- Sr6Te5Se in C2/m, at 600 K: r2SCAN+rVV10 frequency at which the normalised accumulated lattice thermal conductivity for 100 nm crystallites reaches 50% 55 cm^-1, frequency at which the normalised accumulated lattice thermal conductivity for 100 nm crystallites reaches 90% 93 cm^-1
- Ga$_{2}$TeSe$_{2}$ in Cc, #9, for T = 600 K: r2SCAN+rVV10 phonon thermal conductivity (κ$_{ph}$) 1.3 W/(m·K), κ$_{L}$ (isotopically pure) 1.3 W/(m·K), κ$_{L}$ at 100 nm grain size 0.96 W/(m·K), phononic thermal diffusivity 0.88 mm²/s, C$_{V}$ 1.49 MJ/(m³ K), heat-capacity-weighted anharmonic phonon linewidth as a percentage of frequency 3.5
- InGeAsS in P3m1, #156: r2SCAN and r2SCAN+rVV10 frequency of the highest polar LO mode 301 cm^-1
- Sr6Se5 in C2/m, holes: HSE06+SOC S (600 K, doping 1e+18 cm⁻³) 78 uV/K, S (600 K, doping 1e+19 cm⁻³) 551 uV/K, S (600 K, doping 1e+20 cm⁻³) 367 uV/K, S (600 K, doping 1e+21 cm⁻³) 163 uV/K
- Sr$_{6}$Ru$_{3}$O$_{14}$ (strontium ruthenium oxide) in P3, #143: r²SCAN energy above the convex hull 99 meV per atom, cohesive energy per atom 5.19 eV per atom, crystallographic density D$_{x}$ 4.90 g/cm³
- Ta$_{2}$Si (tantalum silicide) in I4/mcm, #140: r²SCAN maximum phonon frequency 446 cm^-1, average phonon frequency ⟨ω⟩ 221 cm^-1, Debye temperature from the mean phonon frequency 423 K, largest phonon DOS gap 131 cm^-1, E$_{ZPE}$ 41.0 meV per atom, c$_{v}$ at 298 K 0.171 J g⁻¹ K⁻¹
- HfV$_{2}$F$_{8}$ (hafnium vanadium fluoride) in C2/m, #12, for T = 300 K: r2SCAN+U frequency at which the normalised accumulated lattice thermal conductivity for 100 nm crystallites reaches 50% 61 cm^-1, frequency at which the normalised accumulated lattice thermal conductivity for 100 nm crystallites reaches 90% 209 cm^-1
- chalcopyrite CuAlS$_{2}$ in I-42d, #122: r²SCAN effective LO phonon energy ħω_LO 54 meV